| Crystal | Symmetry | Case | Theory | Remark | Result |
|---|---|---|---|---|---|
| GeHgSe | P3m1 | - | WC | - | density of states within about 0.4 eV of the Fermi level 0.239 states/eV per atom |
| Pt8Sb | I4/mmm | neutral point defect V_Pt (next to 11 Pt and 1 Sb), 27-atom cell, Sb-rich growth conditions | HSE06 hybrid DFT | doubtful: it includes the strain energy of another functional's geometry | formation energy 0.85 eV |
| Ti5O2 | - | (001) film, about 8 Å thick, with Zr for the outermost Ti | GGA-PBEsol | - | mean distance to the nearest neighbour 2.032 Å; height between the outermost atoms 7.082 Å; distance from a replaced site to the nearest atom of the rest of the film 2.185 Å |
| As2CdSn | P-4m2 | neutral point defect V_Sn, 32-atom cell, μi = μi(pure element) | GGA-PBEsol | doubtful | formation energy 2.73 eV |
| B4FeTa(11-20) slab | P6/mmm | d_slab = 6.2 Å | r²SCAN+rVV10 | doubtful: the cells may be in different spin or electronic states, so their differences needn't come from the stated change | density of states within about 0.2 eV of the Fermi level 0.337 states/eV per atom |
| CrRh5 | Cm | - | DFT-LDA | - | calculated band gap 0.00 eV |
| I3RbZn | C2/m | - | DFT-LDA | - | mean electron effective mass 0.31 m_e |
| CCr2N3Ti2 | R-3m | - | MACE-MPA-0 (machine-learned potential) | - | volume 8.9 Å³/atom |